Within DFT-r2SCAN, nitrogen interstitial at the 30° Shockley partial in cubic Si (elemental silicon) (space group Fd-3m, No. 227) (Burgers vector 1/6⟨112⟩, line along ⟨110⟩, glide plane (111), core structure: glide set, with its core atoms paired along the line, one defect per 15.4 Å of line) (remark: not checked against measurements) is found to have a Fermi level above the bulk VBM at which the defect at the core changes between charge states +1 and 0 of 0.28 eV, a Fermi level above the bulk VBM at which the defect at the core changes between charge states 0 and -1 of 0.48 eV, a bulk defect level (+1/0) above E_v of 0.24 eV and a bulk defect level (0/-1) above E_v of 0.57 eV.
Within ωB97M-V//ωB97X-D3(BJ), gaseous As(NH2)3 (name: triaminoarsine) is found to have a N 2p weight in the hole orbital created by vertical ionization of 52 %, an As 4p weight in the hole orbital created by vertical ionization of 28 %, an As 4s weight in the hole orbital created by vertical ionization of 12 % and a √⟨r²⟩ of the orbital emptied upon vertical ionization of 1.8 Å.
An In atom (bonded to 5 O at 2.03 to 2.26 Å) in amorphous In-Ga-Zn-O (In:Ga:Zn = 2:2:1) (defect-free, melt-quenched sample 1) was studied in HSE06 on r2SCAN geometries (remark: such values missed their lab check, which had only other elements; a learned potential made the glass), where its ¹¹⁵In quadrupole coupling C_Q (eQV_zz/h) equals -171 MHz.
CH2C(CH2)NH2(ads) → CH2C(CH2)NH(ads) + H(ads) on Al-terminated θ-phase CuAl2(001) was studied in harmonic transition-state theory on optB88-vdW//rev-vdW-DF2 (remark: the same calculation in rev-vdW-DF2 missed its lab check on barriers), where its log10 of the forward rate coefficient in s⁻¹ at 200 °C equals 3.8, its log10 of the forward rate coefficient in s⁻¹ at 300 °C equals 5.3 and its log10 of the forward rate coefficient in s⁻¹ at 400 °C equals 6.3.
the aqueous cleavage of the Hf-N bond of Hf(OH)3-NHHf(OH)3 (a cluster model of the oxidised surface of a nitride of Hf) by HF with H3O⁺ (3 further explicit waters, etchant at 1 mol/L, its parts already together, a path on which the metal first binds the new group) was studied in LC-ωPBE-D3(BJ)/SMD//B3LYP-D4 (remark: this method missed its lab check; rough, as its top isn't a saddle; the metal has fewer neighbors than in many solids, so may react far more easily than its film; the metal may hold too few waters; ωB97M-V's barriers on metals are below measured ones; forms with a further bridge, which can be much lower, were left out), where its Δ‡G at 25 °C (greatest increase from the reactants or any preceding local minimum) equals 68.8 kJ/mol and its log₁₀(k_TST/s⁻¹) per bond (25 °C, [preassociated etchant] = 1 M) equals 0.7.
the gas-phase EI fragmentation pathway Ru(C2H4)(CO)3 + e⁻ → [Ru(C2H4)(CO)2]⁺ + CO + 2e⁻ was studied in r2SCAN-D4//ωB97X-D3(BJ) (remark: not checked against measurements), where its reaction threshold energy from thermochemistry at 0 K equals 9.16 eV.
an isolated pair of neutral Cl and Co atoms (lowest electronic state found, relative to the separate atoms) was studied in scalar-relativistic Hartree-Fock (remark: not checked against measurements), where its potential energy of interaction with the atoms 0.5 Å apart equals 885.1 eV, its potential energy of interaction with the atoms 0.6 Å apart equals 510.3 eV, its potential energy of interaction with the atoms 0.7 Å apart equals 283.9 eV, its potential energy of interaction with the atoms 0.8 Å apart equals 162.1 eV, its potential energy of interaction with the atoms 0.9 Å apart equals 98.63 eV and its potential energy of interaction with the atoms 1 Å apart equals 64.22 eV.
a freestanding HfO2 membrane with (011) faces and 8 cation layers, derived from the polar oIII polymorph (Pca2_1) (polar axis c, in-plane lattice relaxed, with areas as cut, with 1 × (OH⁻ added on the positive face and H⁺ added on the negative face) per 37 Å² cell) was studied in r2SCAN+rVV10 (remark: not checked against measurements), where its interplanar spacing of cation planes 1 and 2, indexed from the surface the polarization points toward equals 1.384 Å, its interplanar spacing of cation planes 2 and 3, indexed from the surface the polarization points toward equals 1.984 Å, its interplanar spacing of cation planes 3 and 4, indexed from the surface the polarization points toward equals 1.741 Å, its interplanar spacing of cation planes 4 and 5, indexed from the surface the polarization points toward equals 1.831 Å, its interplanar spacing of cation planes 5 and 6, indexed from the surface the polarization points toward equals 1.756 Å and its interplanar spacing of cation planes 6 and 7, indexed from the surface the polarization points toward equals 1.871 Å.
Ga0.75Sc0.25N (wurtzite), Al content 16.7% of cation sites (σ = 0, single SQS configuration, Ga28Sc12Al8N48) was studied in DFT-r2SCAN (remark: not checked against measurements), where its ε_⊥(0) relative to c at fixed strain equals 10.15 and its ε_33^S (static) equals 12.44.
layered hexagonal GaN, held flat (in-plane lattice fixed to that of wurtzite (0001) at -1% biaxial strain) was studied in RPA@r2SCAN on r2SCAN+rVV10 geometries (remark: not checked against measurements), where its film energy relative to the wurtzite-type film equals 656.4 meV per formula unit.
InGaZnO4 (R3m) with Ta on 6.25% of the In sites (7.7×10²⁰ cm⁻³) (crystal with Ga and Zn in separate layers, periodic array of neutral dopants, at the undoped r2SCAN lattice, no spin-orbit coupling) was studied in LAK on r2SCAN geometries (remark: not checked against measurements; the Fermi level is uncertain), where its E_F relative to the CB edge equals 1.344 eV.
the dissociation of adsorbed C2H4 into adsorbed CH2CH and H on CH3C-precovered Rh(111) (6.0 CH3C per nm²) (1.01 nm² surface supercell) was studied in r2SCAN+rVV10//rev-vdW-DF2 (remark: the same calculation in rev-vdW-DF2 missed its lab check on clean surfaces' barriers; any barrier to entering the layer is left out; the slab's lower magnetic state isn't used), where its apparent activation barrier, referenced to the gas-phase reactant equals -0.57 eV.